Calculated properties

r2SCAN+rVV10//rev-vdW-DF2 gives H2_ads → 2 H_ads on Ir(111) (CO precoverage = 7.8 nm⁻²) (supercell area of 1.03 nm²) (remark: not checked against measurements) an energy of reaction with all species adsorbed separately of -0.96 eV.